Calculated properties

According to hybrid DFT (HSE06), the Mo_In–Si_In complex in bixbyite indium(III) oxide (charge +2, spin 1, on the In site with 6 O at a mean 2.19 Å and the In site with 6 O at a mean 2.19 Å, about C1 symmetry, nucleus: In with 6 O at 2.16 to 2.33 Å, 3.41 Å from the atom with the most spin) (remark: the isotropic part lacks core polarization) has a principal ¹¹⁵In hyperfine value (smallest in size) of 79.0 MHz, a principal ¹¹⁵In hyperfine value (middle in size) of 79.4 MHz and a principal ¹¹⁵In hyperfine value (largest in size) of 83.1 MHz.